DFT results

When wurtzite GaN with La on 33.3% of the cation sites (stress-free, one quasi-random Ga32La16N48 cell, single domain) is calculated with PBEsol (remark: the same calculation in r2SCAN+rVV10 missed its lab check), the d<sub>33</sub> is 16.8 pm/V, the d<sub>31</sub> is -11.1 pm/V, the d<sub>15</sub> is -23.6 pm/V and the d<sub>33</sub>,f of a substrate-clamped film along the c axis is 5.70 pm/V.